DFT results

We ran MACE-MPA-0 (machine-learned potential) on Sc<sub>3</sub>InGaN<sub>5</sub> (space group Imm2) (-3% biaxial strain in the (001) plane) and found that its ΔE vs. the undeformed cell is 28.75 meV atom⁻¹ and its ⟨σ<sub>∥</sub>⟩ (tension positive) is -14.01 GPa. We ran DFT-PBEsol on perovskite Ti<sub>3</sub>AlN (-3% biaxial strain in the (111) plane) and found that its ΔE vs. the undeformed cell is 18.14 meV atom⁻¹ and its ⟨σ<sub>∥</sub>⟩ (tension positive) is -7.610 GPa. When InAl<sub>2</sub>GaSb<sub>3</sub>As (space group Pm) (+2% biaxial strain in the (001) plane) is calculated with SevenNet-l3i5 (machine-learned potential), the ΔE vs. the undeformed cell is 5.404 meV atom⁻¹ and the ⟨σ<sub>∥</sub>⟩ (tension positive) is 1.423 GPa. We ran DFT-PBEsol on Rh<sub>5</sub>Cu<sub>2</sub> (space group Immm) (-2.4% uniaxial strain along [001]) and found that its ΔE vs. the undeformed cell is 7.689 meV atom⁻¹ and its uniaxial stress (tension positive) is -8.063 GPa. When CsIn<sub>3</sub> (space group I-4m2) (-1.5% uniaxial strain along [001]) is calculated with DFT-PBEsol, the ΔE vs. the undeformed cell is 1.618 meV atom⁻¹ and the uniaxial stress (tension positive) is -0.840 GPa. We ran DFT-PBEsol on Ca8Co (space group Fm-3m) (+1.5% uniaxial strain along [110]) and found that its ΔE vs. the undeformed cell is 0.781 meV atom⁻¹ and its uniaxial stress (tension positive) is 0.427 GPa. When Na2NiCrF7 (space group Imma) (-1.5% biaxial strain in the (001) plane) is calculated with SevenNet-l3i5+D3(BJ) (machine-learned potential), the ΔE vs. the undeformed cell is 2.577 meV atom⁻¹ and the ⟨σ<sub>∥</sub>⟩ (tension positive) is -2.223 GPa. We ran DFT (LDA) on CuAu-ordered Ga<sub>2</sub>PAs (space group P-4m2) (+1% biaxial strain in the (001) plane) and found that its ΔE vs. the undeformed cell is 1.722 meV atom⁻¹ and its ⟨σ<sub>∥</sub>⟩ (tension positive) is 1.285 GPa. We ran DFT-PBEsol on IrSn<sub>4</sub> (space group Ccce) (-3.6% biaxial strain in the (010) plane, other dimensions held) and found that its ΔE vs. the undeformed cell is 43.03 meV atom⁻¹ and its ⟨σ<sub>∥</sub>⟩ (tension positive) is -9.199 GPa. When Zr<sub>2</sub>Hf<sub>2</sub>PtSe<sub>10</sub> (space group P3m1) (-1.5% uniaxial strain along [11-20]) is calculated with rev-vdW-DF2, the ΔE vs. the undeformed cell is 1.962 meV atom⁻¹ and the uniaxial stress (tension positive) is -1.703 GPa. When ordered HgS<sub>0.2</sub>Se<sub>0.2</sub>Te<sub>0.6</sub> (space group R3m) (biaxial ε<sub>∥</sub> = +1.6%, (0001) plane) is calculated with DFT-r2SCAN, the ΔE vs. the undeformed cell is 3.724 meV atom⁻¹ and the ⟨σ<sub>∥</sub>⟩ (tension positive) is 1.145 GPa. We ran MACE-MPA-0 (machine-learned potential) on PbSn2Mg2Te5 (space group I4mm) (+2% uniaxial strain along [110]) and found that its ΔE vs. the undeformed cell is 2.916 meV atom⁻¹ and its uniaxial stress (tension positive) is 1.454 GPa. We ran PET-OMat-S (machine-learned potential) on Nb<sub>2</sub>TiN<sub>3</sub> (space group Immm) (+1.5% biaxial strain in the (100) plane) and found that its ΔE vs. the undeformed cell is 7.273 meV atom⁻¹ and its ⟨σ<sub>∥</sub>⟩ (tension positive) is 7.012 GPa. When platinous sulfide (PtS) (space group P4<sub>2</sub>/m) (+0.75% shear strain between [100] and [001]) is calculated with PET-OMat-S (machine-learned potential), the ΔE vs. the undeformed cell is 0.148 meV atom⁻¹ and the shear stress τ is 0.365 GPa. We ran CHGNet 0.3.0 (machine-learned potential) on α-Sr<sub>2</sub>VO<sub>4</sub> (space group I4/mmm) (-0.75% biaxial strain in the (001) plane) and found that its ΔE vs. the undeformed cell is 0.712 meV atom⁻¹ and its ⟨σ<sub>∥</sub>⟩ (tension positive) is -1.062 GPa. When Ga<sub>3</sub>In<sub>3</sub>P<sub>2</sub>Sb<sub>4</sub> (space group Cm) (+3% biaxial strain in the (001) plane) is calculated with PET-OMat-S (machine-learned potential), the ΔE vs. the undeformed cell is 15.40 meV atom⁻¹ and the ⟨σ<sub>∥</sub>⟩ (tension positive) is 2.667 GPa. We ran DFT-r2SCAN on m-zirconium(IV) oxide (+4.5% shear strain between [100] and [010]) and found that its ΔE vs. the undeformed cell is 9.781 meV atom⁻¹ and its shear stress τ is 5.853 GPa. When FeSbSe (space group P2<sub>1</sub>/c) (-2.4% biaxial strain in the (001) plane) is calculated with DFT-PBEsol, the ΔE vs. the undeformed cell is 21.31 meV atom⁻¹ and the ⟨σ<sub>∥</sub>⟩ (tension positive) is -8.418 GPa. We ran EAM (force field) on fct CoPt (+1% uniaxial strain along [001], other dimensions held) and found that its ΔE vs. the undeformed cell is 1.053 meV atom⁻¹ and its uniaxial stress (tension positive) is 2.620 GPa. We ran rev-vdW-DF2 on Ga<sub>3</sub>AlTeSe<sub>3</sub> (space group P3m1) (+1.5% biaxial strain in the (0001) plane, other dimensions held) and found that its ΔE vs. the undeformed cell is 3.470 meV atom⁻¹ and its ⟨σ<sub>∥</sub>⟩ (tension positive) is 1.460 GPa. We ran PET-OMAD-S (machine-learned potential) on Ge<sub>4</sub>Sn<sub>4</sub>S<sub>2</sub>Te<sub>5</sub>Se (space group P2/m) (-1.5% biaxial strain in the (001) plane) and found that its ΔE vs. the undeformed cell is 1.862 meV atom⁻¹ and its ⟨σ<sub>∥</sub>⟩ (tension positive) is -0.842 GPa. We ran PET-OMat-S (machine-learned potential) on TiRu2Si (space group Fm-3m) (+0.5% uniaxial strain along [110]) and found that its ΔE vs. the undeformed cell is 0.320 meV atom⁻¹ and its uniaxial stress (tension positive) is 1.542 GPa. When tetragonal indium(II) telluride (space group I4/mcm) (+1.6% uniaxial strain along [001]) is calculated with PET-OMat-S (machine-learned potential), the ΔE vs. the undeformed cell is 1.029 meV atom⁻¹ and the uniaxial stress (tension positive) is 0.605 GPa. We ran HSE06+D3 on Bi<sub>3</sub>SbS<sub>2</sub>Te<sub>4</sub> (space group R3m) (-3.6% biaxial strain in the (0001) plane, other dimensions held) (remark: doubtful: two programs disagree under rev-vdW-DF2) and found that its ΔE vs. the undeformed cell is 26.96 meV atom⁻¹.